Calculated properties

At the PET-MAD-S 1.6 (machine-learned potential) level, Al4C2Ge (R3m) shows a frequency of the lowest Γ-point optical mode (negative values denote imaginary frequencies) of 65.05 cm^-1. According to PBEsol, a sheet of NbS2 (on the lattice of NbSe2) has a DOS within ~0.2 eV of EF of 0.946 states/eV per atom. At the r²SCAN level, Ga7P4As3 (R3) (-0.5% biaxial strain in the (0001) plane) shows a calculated min. direct gap of 1.900 eV. At the PBE level, Hf2TiN3 (P-3m1) shows a DOS within ~0.4 eV of EF of 0.345 states/eV per atom. At the PBEsol level, HfZrSi2O8 (I-4m2) (-1% biaxial strain in the (110) plane) shows a calculated Eg of 4.47 eV. According to SevenNet-l3i5 (machine-learned potential), SrMg4Ti (P-6m2) has a Hill shear modulus of 11.09 GPa, an E_Hill of 29.70 GPa, an elastic stiffness constant C11 of 53.44 GPa, an elastic stiffness constant C12 of 28.07 GPa, an elastic stiffness constant C13 of 18.15 GPa and an elastic stiffness constant C33 of 44.52 GPa. At the r2SCAN+D3(BJ) level, PBr3 (P63) (+0.5% biaxial strain in the (0001) plane) shows a calculated Eg of 3.36 eV. At the PBE level, ZnHgSTe (R3m) (on the lattice of CdHgSTe) (remark: without LO-TO splitting) shows a highest Γ-point phonon frequency of 232 cm^-1.